Calculated properties

* silicon, Se_Si-V_Si, charge -1, spin 1/2, about Cs symmetry, nucleus: Si with 4 Si at 2.36 to 2.38 Å, 6.22 Å from the atom with the most spin, mean of 2 alike: r2SCAN on HSE06 geometries (remark: sensitive to the k-mesh) net spin on the atom (in its Voronoi cell) 0.016 electrons